MS0 predicts that a Mg substitutional on In (next to 2 P and 2 Sb) in monoclinic Ga3In2P2Sb3 (Cm) (1 in 6) (remark: doubtful: it includes the strain energy of another functional's geometry) has an energy of substitution of -0.52 eV. DFT-LDA predicts that a Mn substitutional on Ge (site 1 of 2) in trigonal GePd2 (P31m) (1 in 9) (remark: doubtful: it includes the strain energy of another functional's geometry) has an energy of substitution of 2.63 eV. hybrid DFT (HSE06) predicts that an Al substitutional on Ga (next to 4 Sb) in triclinic As2Ga7P2Sb3 (P1) (1 in 14) has an energy of substitution of -0.03 eV. PET-OMat-S+D3(BJ) (machine-learned potential) gives a Nb substitutional on Bi (site 1 of 3) in nevskite (bismuth monoselenide) (1 in 18) an energy of substitution of 0.37 eV. DFT (r2SCAN) gives an Ag substitutional on Pd in trigonal O6Pd2Zr (P-31m) (1 in 6) an energy of substitution of 2.71 eV. WC predicts that a Pt substitutional on Ge in α-quartz germanium dioxide (1 in 9) (remark: doubtful: it includes the strain energy of another functional's geometry) has an energy of substitution of 6.02 eV. DFT (r2SCAN) gives an As substitutional on P (9-fold site) in hexagonal CrNiP (P-62m) (1 in 9) an energy of substitution of 0.95 eV. PET-OMat-S (machine-learned potential) gives a Zr substitutional on Y (next to 1 Sn, 6 Y and 7 Zn) in rhombohedral SnY4Zn3 (R-3m) (1 in 16) an energy of substitution of 0.54 eV. hybrid DFT (HSE06) gives B substituting for O in Fe3AuO (Cmcm) (1 in 6) (remark: doubtful: the cell isn't fully relaxed) an energy of substitution of 3.27 eV. DFT (r2SCAN) gives a Sn substitutional on Al (site 2 of 2) in tetragonal Al3CuTi4 (P4/mmm) (1 in 12) an energy of substitution of 0.29 eV. r²SCAN+rVV10 predicts that a Cr substitutional on Nb in tetragonal Mo3Nb2Ti (P4/mmm) (1 in 8) has an energy of substitution of 0.83 eV. DFT-LDA predicts that O substituting for N (next to 1 Ge and 3 Si) in ZrGe2Si3N8 (Imm2) (1 in 16) (remark: doubtful: it includes the strain energy of another functional's geometry) has an energy of substitution of -1.09 eV. DFT (r2SCAN) predicts that an Ag substitutional on Pt (next to 1 Mg and 11 Pt) in tetragonal MgPt8 (I4/mmm) (1 in 24) has an energy of substitution of 0.48 eV. DFT (PBEsol) gives Zn substituting for Nb in InNbO4 (P2/c) (1 in 4) an energy of substitution of 10.86 eV. optB88-vdW gives a W substitutional on Sb in triclinic As3Sb2TeY6 (P-1) (1 in 6) (remark: doubtful: it includes the strain energy of another functional's geometry) an energy of substitution of 6.79 eV. DFT-LDA predicts that Na substituting for K (site 2 of 2) in K2SrSnCl6 (R3) (1 in 6) (remark: doubtful: it includes the strain energy of another functional's geometry) has an energy of substitution of 0.45 eV. r²SCAN+D3(BJ)-ATM gives Ir substituting for Zn in ZnTe (P6422) (1 in 12) (remark: doubtful) an energy of substitution of 2.22 eV. DFT (PBEsol) predicts that a Ge substitutional on Sb (site 3 of 3) in orthorhombic ordered In0.6Ga0.4Sb (F222) (1 in 15) has an energy of substitution of 0.61 eV. DFT (PBEsol) predicts that Cd substituting for Ta in alpha-Ta2C (P-3m1) (1 in 18) has an energy of substitution of 3.70 eV. PBEsol+D3(BJ) gives Ga substituting for B in CuHg2BSe4 (I-4) (1 in 5) (remark: doubtful: it includes the strain energy of another functional's geometry) an energy of substitution of -1.07 eV. optB88-vdW gives a Li substitutional on Mg in tetragonal InMgNi2 (P4/mmm) (1 in 8) (remark: doubtful: it includes the strain energy of another functional's geometry) an energy of substitution of 0.32 eV. PET-OMat-S (machine-learned potential) predicts that Ti substituting for Nb in HfTaNb (P3m1) (1 in 9) has an energy of substitution of 0.12 eV. DFT (r2SCAN) gives In substituting for Ag (10-fold site) in Ba5Ag3 (Fmmm) (1 in 12) an energy of substitution of -0.97 eV. SCAN+rVV10 predicts that a Sn substitutional on Al in orthorhombic Al2InN6Sc3 (Pmmm) (1 in 8) (remark: doubtful: it includes the strain energy of another functional's geometry) has an energy of substitution of 3.97 eV. DFT (PBEsol) gives a Ni substitutional on Al (site 3 of 3) in tetragonal Ag4Al3 (I4mm) (1 in 15) an energy of substitution of -0.98 eV. DFT (r2SCAN) predicts that a Nb substitutional on Sc in tetragonal In5RhSc (P4/mmm) (1 in 4) has an energy of substitution of 2.15 eV. SevenNet-0 (machine-learned potential) predicts that a Mn substitutional on Cr in monoclinic C2CrSc2 (C2/m) (1 in 6) has an energy of substitution of 0.05 eV. SOGGA gives Ni substituting for Fe in FeRh3Al2 (P4/mmm) (1 in 4) (remark: doubtful: it includes the strain energy of another functional's geometry) an energy of substitution of 0.07 eV. hybrid DFT (HSE06) predicts that a Hf substitutional on Zr in tetragonal Ga4V2Zr (I4/mmm) (1 in 4) has an energy of substitution of 0.39 eV. hybrid DFT (HSE06) predicts that a Ge substitutional on Bi in β-BiKP2Se6 (1 in 4) has an energy of substitution of 1.43 eV. DFT (r2SCAN) predicts that a Nb substitutional on Hf in tetragonal AlHf4P (I422) (1 in 16) has an energy of substitution of 0.23 eV. r²SCAN+rVV10 gives a Pb substitutional on Sn in monoclinic O6SnTa2 (C2/c) (1 in 4) an energy of substitution of -0.24 eV.